Calculated properties

amorphous In-Zn-O with In:Zn = 2:1, O atom (bonded to 2 In and 2 Zn at 1.93 to 2.39 Å), defect-free, melt-quenched sample 1; DFT (r2SCAN) (remark: such values missed their lab check; a learned potential made the glass); ¹⁷O C_Q: 1.17 MHz; quadrupolar asymmetry parameter η_Q: 0.42
Ti(N(CH3)2)(NH2)Cp adsorbed on N/Ti-terminated TiN(100); rev-vdW-DF2; adsorbate net charge from Bader charge analysis: -0.15 e; work-function difference between the surface with and without the adsorbate, one adsorbate per 1.34 nm²: -0.33 eV; largest harmonic frequency of the adsorbed species: 3433 cm-1
undoped tetragonal Hf0.75Zr0.25O2 (P42/nmc) with charge-uncompensated vacancies on 3.12% of O sites, σ = 0, single SQS configuration, Hf24Zr8O62; r²SCAN+rVV10; average transverse effective charge Z*_T of Hf: 5.37 e; average transverse effective charge Z*_T of Zr: 4.83 e; average transverse effective charge Z*_T of O: -2.70 e
β-Si3N4 in P63/m, As on N's site, on the 6h site with 3 Si neighbours at a mean 1.74 Å, in the growth that favours it most, with chemical potentials relative to the elements of -0.09 eV for As and -2.11 eV for N; r²SCAN with HSE06 band edges (remark: not converged with the cell's size; an unsure finite-size correction; not checked against measurements); formation energy at the VBM for charge state +4: 2.51 eV; formation energy at the VBM for charge state +3: 2.14 eV
a shorted capacitor of tetragonal (P4mm) BaTiO3 (001) between Ir(001) electrodes, 17 cation planes thick, ending in TiO2, fcc Ir strained to fit the film, abrupt single-domain model; RPBE on r²SCAN+rVV10 geometries (remark: the same calculation in HSE06 missed its lab check; carriers spilled into the film in r2SCAN+rVV10, so barriers and fields reflect a pinned band edge, not the interface); Φ_n (P pointing away from the interface): 0.29 eV; n-type SBH (polarization into the interface): -0.33 eV; hole injection barrier at the electrode from which the polarization points away: 1.60 eV; depth of the valence-band maximum below the electrode Fermi level (P toward the interface): 2.21 eV
an S vacancy near the interface of amorphous HfO2 on monolayer MoS2, 1.5 Å into the monolayer MoS2 from interface 1, total charge +1, reaction: H in the S vacancy → the vacancy + H on a nearby anion; HISS (remark: one path at one site in one model; not checked against measurements); forward reaction barrier: 1.58 eV
SiH2(NHtBu)2 adsorbed on bare α-Al2O3(0001), 0.73 intact molecules per nm²; r²SCAN+rVV10 (remark: partly dissociated, with a bond stretched by over 18%; a bond of the surface opens); energy cost of deforming the surface to its adsorbed geometry: 1.91 eV; E_def(adsorbate): 4.33 eV; interaction energy between the deformed adsorbate and the deformed surface: -9.42 eV; E_c^nl contribution to E_ads: -0.73 eV
the aqueous cleavage of the Ge-H bond of GeH(GeH3)(OH)-H (a cluster model of germanium) by water, 3 further explicit waters, in pure water, direct path with no adduct; LC-ωPBE-D3(BJ)/SMD//B3LYP-D4 (remark: this method missed its lab check; the change with temperature is unreliable; ωB97M-V's barriers for Ge and SiGe are far above those from measured etch rates); log10(k_Eyring/s⁻¹) per bond at 80 °C in pure water: -12.6; log10(k_Eyring/s⁻¹) per bond at 160 °C in pure water: -9.5
α-GaN, (Va_Ga–Sc_Ga) defect complex, N↑ − N↓ equivalent to 3 μB at q = 0 and 2 μB at q = -1; DD-r²SCAN (remark: the spin is unsure); (−/0) thermodynamic transition level above the valence band edge: 1.61 eV; (−/0) thermodynamic transition level below the conduction band edge: 2.08 eV
e + GaOCl → O + GaCl+ + 2e (dissociative ionization, gas phase); B2GP-PLYP-D3(BJ)//ωB97X-D3(BJ) (remark: not checked against measurements); 0 K thermochemical limit for the reaction: 12.98 eV
InGaZnO4 (R3m) with Hf on 25% of the In sites (3.1×10²¹ cm⁻³), crystal with Ga and Zn in separate layers, periodic array of neutral dopants, at the undoped r2SCAN lattice, no spin-orbit coupling; LAK on r²SCAN geometries (remark: the same calculation in HSE06 missed its lab check); computed change in the gap between the host-like VBM and CBM on doping: 0.086 eV
a-HfO2 with a surface OH coverage of 6.7 per nm², reaction O-H* + HfCl4 → O-HfCl3* + HCl at a full inhibitor layer of trimethoxy(phenyl)silane (bound by SiPh(OMe)3 + H* → SiC8H11O2* + CH4O; 2.5 per nm²), less one molecule per cell,, 1.19 nm² surface unit cell, gas-phase pressure of 10 Pa; transition-state theory on ωB97M-V//r²SCAN+rVV10 (remark: not checked against measurements; one patch of a glass that a learned potential made; the reference layer relaxed to a lower form; with estimated vibrations); common logarithm of the net per-site reaction rate in s⁻¹ at 150 °C, competition from other reactions ignored: -9.2; common logarithm of the net per-site reaction rate in s⁻¹ at 250 °C, competition from other reactions ignored: -4.9; common logarithm of the net per-site reaction rate in s⁻¹ at 350 °C, competition from other reactions ignored: -2.0
sinoite (Si2ON2), S_N center; r²SCAN with HSE06 band edges (remark: the host's gap may be too narrow; the carriers probably lie mostly on the host's atoms; this method missed its lab check); (−/+) thermodynamic transition level above the valence band edge: 4.66 eV; (−/+) thermodynamic transition level below the conduction band edge: 1.96 eV
single Co atom on suspended h-BN monolayer with a tetravacancy centred on one N whose 6 edge atoms are each terminated by one H; r²SCAN+rVV10 (remark: this method missed its lab check); E_ads at the most favorable site, referenced to the isolated atom, positive for binding: 0.82 eV; transition-state energy for penetration relative to the free atom: -0.08 eV; most favourable site energy per Co atom relative to bulk Co: 4.08 eV; relative energy of the pass-through transition state (zero: Co atom in its bulk): 4.81 eV; energy of the lowest-energy site referenced to the adatom on the pristine sheet: -0.06 eV; transition-state energy for passing through the sheet, relative to an adatom on the pristine sheet: 0.68 eV
a shorted capacitor of wurtzite Al0.75Sc0.25N (0001) between W(110) electrodes, 8 cation planes thick, ordered alloy with zigzag chains of the rarer cation, bcc W strained to fit the film, abrupt single-domain model; TASK on r²SCAN+rVV10 geometries (remark: the same calculation in HSE06 missed its lab check; the electrode is strained by up to 6.7%); Φ_n (P pointing away from the interface): 1.72 eV; n-type SBH (polarization into the interface): 2.68 eV; hole injection barrier at the electrode from which the polarization points away: 3.15 eV; depth of the valence-band maximum below the electrode Fermi level (P toward the interface): 2.20 eV
Si-I, (Pt_Si–B_Si) defect complex, charge state -1; DFT (r2SCAN) (remark: such values missed their lab check; one k-point can split like atoms by about 0.3 eV; the frozen core may make Si's shifts 10 to 20% too large); Si 2p ΔBE (initial state, defective minus perfect crystal, 2-atom average at 2.5 Å from the defect center): -0.23 eV; initial-state Si 2p core-level shift ΔE_B with respect to the perfect crystal for the atom at 2.6 Å from the defect centre: -0.55 eV; Si 2p ΔBE (initial state, defective minus perfect crystal, 2-atom average at 3.0 Å from the defect center): 0.18 eV; initial-state Si 2p core-level shift ΔE_B with respect to the perfect crystal for the atom at 3.2 Å from the defect centre: -0.32 eV; Si 2p ΔBE (initial state, defective minus perfect crystal, 4-atom average at 3.9 Å from the defect center): -0.34 eV; Si 2p ΔBE (initial state, defective minus perfect crystal, 2-atom average at 4.1 Å from the defect center): -0.28 eV
TiSi in Pnma, O_i center, additional low-energy O_i geometry, neighbours Ti ×4 and Si ×2, nearest pristine-lattice Ti site at 1.91 Å; DFT (r2SCAN); O vibrational energy ħω (lowest of three modes, frozen host lattice): 42 meV; O LVM energy (middle of 3 modes, fixed host): 43 meV; ħω_max of the three O modes (fixed host): 68 meV
NH3 adsorbed on bare Pt(111), coverage 0.94 per nm², intact; RPBE (remark: the same calculation in r2SCAN+rVV10 missed its lab check); adsorption energy E_ads (negative = exothermic): -0.65 eV
monoclinic HfO2(001) film with Ti3AlC(001) top and bottom electrodes, Hf atom (bonded to 6 O at 1.98 to 2.38 Å; 3.1 Å into the monoclinic HfO2(001) from the electrode's outer plane) in a stack; LAK ΔSCF on r²SCAN geometries (remark: atoms' shifts narrowly missed their lab check; one small model of the interface; the stack's own moments are left out; a final state screened by an electron from the metal, up to 1 eV under the poorly screened one; the oxide's binding energies are probably too high); Hf 4f BE shift vs. HfF4(g) (solid from E_F, gas from E_vac): -8.22 eV
gas-phase reaction SiCl(CH3)3 + Si(NH2)(OSiH3)3 → Si(CH3)3(NH2) + SiCl(OSiH3)3, second reactant: a molecular model of an amino group on oxide; surface modeled: silicon oxynitride; ωB97X-D3(BJ); molar entropy of the transition structure for elementary step 2 of 2 on the singlet PES relative to the separated reactants (298 K, 1 bar): -232.8 J/(mol K); ΔZPE‡ relative to separated reactants (singlet path, step 2 of 2): 14.2 kJ mol⁻¹
an isolated pair of neutral Kr and Xe atoms, lowest electronic state found, relative to the separate atoms; scalar-relativistic r²SCAN (remark: this method missed its lab check on noble gases' repulsion below 80 eV); interaction energy at a separation of 1.3 Å: 91.64 eV; interaction energy at a separation of 1.4 Å: 66.66 eV; interaction energy at a separation of 1.5 Å: 48.96 eV; interaction energy at a separation of 1.6 Å: 36.68 eV; interaction energy at a separation of 1.8 Å: 21.14 eV; interaction energy at a separation of 2 Å: 12.16 eV
W(110)/W2C/W(110) heterostructure with bcc W and a melt-and-quench W2C layer of about 10 Å, small samples, N = 3, lowest-energy one taken, film stack named from the bottom layer upward, close-packed directions parallel; PBEsol + Landauer transport (remark: the same calculation in r2SCAN missed its lab check on sharp joins of pure metals; a learned potential made the glass; the film has reacted with the leads); resistance-area product: 2.85 fΩ m²; average electron reflection coefficient: 71.7 %; Landauer conductance per unit area: 0.2518 ×10¹⁵ S/m²
reactant complex for gas-phase abstraction from PtCl2(CO)2 by SiH3 to give PtCl(CO)2 and SiH3Cl, spin multiplicity 2; ωB97X-D3(BJ); ΔS(298 K, 1 bar) relative to separated reactants: -129.0 J/(mol K); length of the additional Pt-Si bond between the two reactants: 2.36 Å; MBO of the extra Pt–Si bond between the two reactants: 0.81; total Hirshfeld charge of the reactant 1 fragment: 0.02 e; spin density summed over the first reactant's atoms: 0.97
bixbyite In2O3 in Ia-3, Zr on In's site next to interstitial O, charge +1, C1 symmetry, local vibrational mode: the highest of 2, mainly a stretch of O-O; PBEsol at r²SCAN's lattice (remark: its lab check passed, but had no case like this); harmonic frequency ω: 913 cm-1
single Cr atom on freestanding GaSe monolayer with one Se vacancy in the top Se layer; rev-vdW-DF2 on r²SCAN+rVV10 geometries (remark: not checked against measurements; a trap on the path costs more to leave; from below, a trap on the path costs more to leave; the highest hop lies on one face, not in the crossing; leaving the opening costs more); permeation barrier through the sheet from the upper side, relative to the adsorption site where the atom lands: 1.18 eV; permeation barrier through the sheet from the lower side, relative to the adsorption site where the atom lands: 0.23 eV
scission of surface-bound CH3C(C)(CH3)NH2 into surface-bound CH3C(C)CH3 and NH2 on Ir(111); rev-vdW-DF2; C-N bond length in the transition state (breaking bond): 2.55 Å; modulus of the imaginary harmonic frequency of the transition structure on a rigid slab: 187 cm-1; total net Bader charge of the adsorbed species in the TS geometry: -0.31 e; zero-point energy correction to the forward activation energy: -0.17 eV
Cu2O(100) with 5.6 bridging OH/nm² (model of native copper oxide), reaction Ru(EtCp)(dmpd) → C14H19Ru* + H* (by C-H scission; Ru(EtCp)(dmpd) = (2,4-dimethylpentadienyl)(ethylcyclopentadienyl)ruthenium), supercell area of 1.43 nm²; HSE06-D3(BJ)//r²SCAN+rVV10 (remark: r2SCAN+rVV10 missed its lab check on barriers); transition-state energy relative to the separated reactants: 0.42 eV
gas-phase reaction Si(CH3)3(OCH3) + Si(NH2)4 → Si(CH3)3(NH2) + Si(NH2)3(OCH3), second reactant: a molecular model of an amino group; surface modeled: silicon nitride; PW6B95-D3(BJ)//ωB97X-D3(BJ) (remark: not checked against measurements); heat of reaction ΔH at 298 K: 2.8 kJ mol⁻¹
H2O2 adsorption complex on clean W(110), 0.88 intact molecules per nm²; r²SCAN+rVV10 (remark: at best metastable, as a reacted form is lower in r2SCAN+rVV10); energy cost of deforming the surface to its adsorbed geometry: 0.08 eV; E_def(adsorbate): 0.04 eV; interaction energy between the deformed adsorbate and the deformed surface: -1.14 eV; E_c^nl contribution to E_ads: -0.20 eV; ΔZPVE upon adsorption: 0.00 eV; highest adsorbate harmonic frequency: 3626 cm-1
cyclic C(CH3)(O)CHCHCHCH adsorbed on the Rh(111) surface; rev-vdW-DF2; shortest interfacial O–Rh bond, adsorbate O to surface Rh: 1.97 Å; shortest interfacial C–Rh bond, adsorbate C to surface Rh: 2.09 Å; longest C–C bond in the adsorbed species: 1.55 Å; length of the C–O bond in the adsorbed state: 1.42 Å
atomic Si adsorbed on Si-terminated NbSi2(10-12); rev-vdW-DF2 (remark: this method missed its lab check); formation energy referenced to gas-phase SiH4 and H2: -0.33 eV
amorphous In-Ga-Zn oxide (In:Ga:Zn = 1:2:1), O atom (neighbours Ga at 1.83 Å (which has 4 O), Ga at 1.86 Å (5 O), In at 2.13 Å (5 O)), defect-free, quenched sample 3; LAK ΔSCF on r²SCAN geometries (remark: not checked against measurements; a learned potential made the glass); O 1s core-level shift (CLS) from the mean O binding energy in the pristine film: 0.48 eV